Fe2Rh3Ge3 (space group Pbam) was studied in PBE, where its mean atomic volume equals 13.7 A^3/atom. ordered KCl$_{0.5}$Br$_{0.5}$ (space group P4/mmm) (at a pressure of 3 GPa) was studied in PBE, where its (V − V$_{0}$)/V$_{0}$ equals -13.38 %. PAsO$_{4}$ (space group Pnma) was studied in GLLB-SC, where its m$_{e}$* equals 1.28 mₑ. Within PBEsol, TaSbO$_{5}$ (space group I4mm) (at a pressure of 2.5 GPa) (remark: doubtful) is found to have a m$_{h}$* (harmonic average over directions) of 1.428 mₑ. Within r2SCAN, Ce$_{2}$NiZrO$_{6}$ (space group Fm$\bar{3}$m) is found to have a max. atomic spin moment m$_{s}$ of 1.603 μ_B. Hf$_{2}$ZrNbN$_{4}$ (space group P$\bar{6}$m2) was studied in PBEsol, where its calculated E$_{g}$ equals 0.00 eV. stannite Cu2CdSnS4 (space group I-42m) (-2.4% biaxial strain in the (001) plane) was studied in PBE+D3, where its mean atomic volume equals 21.0 A^3/atom. YGa$_{2}$Al$_{3}$N$_{6}$ (space group P3m1) was studied in PBE, where its static dielectric constant equals 11.3. Cd$_{3}$SeTe$_{2}$ (space group Imm2) was studied in r2SCAN (remark: doubtful: it includes the strain energy of another functional's geometry), where its formation energy equals -0.61 eV atom⁻¹. TaW$_{2}$Co$_{2}$ (space group I4/mmm) was studied in EAM (force field), where its G$_{VRH}$ equals 80.13 GPa, its aggregate Young's modulus Y (VRH) equals 212.4 GPa, its C$_{11}$ equals 289.6 GPa, its C$_{12}$ equals 167.3 GPa, its C$_{13}$ equals 166.1 GPa and its C$_{33}$ equals 250.3 GPa. PbCd$_{3}$Se$_{4}$ (space group R3m) was studied in LDA, where its mean atomic volume equals 29.6 A^3/atom. Within PBEsol, wurtzite AlAs (space group P63mc) is found to have a lattice constant a of 4.009 Å, a c of 6.588 Å, a mass per unit volume of 3.691 g/cm3 and an average nearest-neighbor distance ⟨d$_{NN}$⟩ of 2.458 Å. In experiments on AlAs (F-43m), the density is 3.729 g/cm³ (300 K).